Calculated properties

compound & case & functional & remark & l = 0 component of the spin population in the atom's PAW augmentation sphere [electrons] & on-site p spin magnetisation within the PAW radius [electrons] \\
\hline
amorphous InGaZnO$_{4}$ with a low mass density of 5.53 g cm⁻³ & O atom (neighbours Ga at 1.90 Å (which has 5 O), Zn at 2.03 Å (5 O), In at 2.11 Å (3 O), Ga at 2.30 Å (5 O); 4.08 Å from the defect) at an O vacancy holding one H (charge 0; as H on metal; the missing O was bonded to 2 In, 1 Ga and 1 Zn; nearest metals Zn at 1.6 Å, In at 2.1 Å, In at 2.7 Å, Ga at 3.2 Å and Zn at 3.5 Å) & LAK on r²SCAN geometries & a learned potential made the glass; this form is never the stable one in HSE06 & 0.003 & 0.060 \\